SrCu2GaSi (space group Imm2, No. 44); r2SCAN; ε2 at 0.5 eV excluding the intraband (Drude) term 20; ε2 at 0.75 eV excluding the intraband (Drude) term 24; ε2 at 1 eV excluding the intraband (Drude) term 16; ε2 at 1.25 eV excluding the intraband (Drude) term 18; ε2 at 1.5 eV excluding the intraband (Drude) term 19; ε2 at 2 eV excluding the intraband (Drude) term 17
hcp Li (space group P63/mmc, No. 194); r2SCAN; ε2 at 3 eV excluding the intraband (Drude) term 0.26; ε2 at 5 eV excluding the intraband (Drude) term 0.60
LaZn5 (space group Cmmm, No. 65); r2SCAN; ε2 at 3 eV excluding the intraband (Drude) term 12; ε2 at 5 eV excluding the intraband (Drude) term 5.6
TiPd12In3 (space group P4/mmm, No. 123); r2SCAN; ε2 at 3 eV excluding the intraband (Drude) term 15; ε2 at 5 eV excluding the intraband (Drude) term 5.3
MgTiRh2 (space group P4/mmm, No. 123); r2SCAN; ε2 at 0.5 eV excluding the intraband (Drude) term 60; ε2 at 0.75 eV excluding the intraband (Drude) term 50; ε2 at 1 eV excluding the intraband (Drude) term 40; ε2 at 1.25 eV excluding the intraband (Drude) term 34; ε2 at 1.5 eV excluding the intraband (Drude) term 31; ε2 at 2 eV excluding the intraband (Drude) term 17
Fe12As5 (space group R32); r2SCAN; ε2 at 3 eV excluding the intraband (Drude) term 14; ε2 at 5 eV excluding the intraband (Drude) term 9.1
Ti4SnC2Sb (space group P-6m2, No. 187); r2SCAN; ε2 at 0.5 eV excluding the intraband (Drude) term 52; ε2 at 0.75 eV excluding the intraband (Drude) term 49; ε2 at 1 eV excluding the intraband (Drude) term 34; ε2 at 1.25 eV excluding the intraband (Drude) term 25; ε2 at 1.5 eV excluding the intraband (Drude) term 20; ε2 at 2 eV excluding the intraband (Drude) term 15
ZrRhGa (space group P-62m, No. 189); r2SCAN; ε2 at 3 eV excluding the intraband (Drude) term 18; ε2 at 5 eV excluding the intraband (Drude) term 12
Ag2Ga6Al (space group P-6m2, No. 187); r2SCAN; ε2 at 3 eV excluding the intraband (Drude) term 4.0; ε2 at 5 eV excluding the intraband (Drude) term 1.7
Ni (space group I4/mmm); r2SCAN; ε2 at 3 eV excluding the intraband (Drude) term 9.1; ε2 at 5 eV excluding the intraband (Drude) term 3.8
Pd3AgB (space group Pm-3m, No. 221); r2SCAN; ε2 at 3 eV excluding the intraband (Drude) term 7.6; ε2 at 5 eV excluding the intraband (Drude) term 4.0
Y6In2N (space group Fm-3m, No. 225); r2SCAN; ε2 at 3 eV excluding the intraband (Drude) term 7.0; ε2 at 5 eV excluding the intraband (Drude) term 11
Ba2Hg (space group I4/mmm); r²SCAN+rVV10; ε2 at 0.5 eV excluding the intraband (Drude) term 27; ε2 at 0.75 eV excluding the intraband (Drude) term 27; ε2 at 1 eV excluding the intraband (Drude) term 22; ε2 at 1.25 eV excluding the intraband (Drude) term 18; ε2 at 1.5 eV excluding the intraband (Drude) term 18; ε2 at 2 eV excluding the intraband (Drude) term 8.7
TaRh2Pt4 (space group C2/m, No. 12); r2SCAN; ε2 at 0.5 eV excluding the intraband (Drude) term 129; ε2 at 0.75 eV excluding the intraband (Drude) term 95; ε2 at 1 eV excluding the intraband (Drude) term 74; ε2 at 1.25 eV excluding the intraband (Drude) term 65; ε2 at 1.5 eV excluding the intraband (Drude) term 51; ε2 at 2 eV excluding the intraband (Drude) term 31
YPtSi (space group I41md, No. 109); r2SCAN; ε2 at 3 eV excluding the intraband (Drude) term 6.3; ε2 at 5 eV excluding the intraband (Drude) term 8.9
TaFeCoSn (space group F-43m, No. 216); r2SCAN; ε2 at 3 eV excluding the intraband (Drude) term 27; ε2 at 5 eV excluding the intraband (Drude) term 10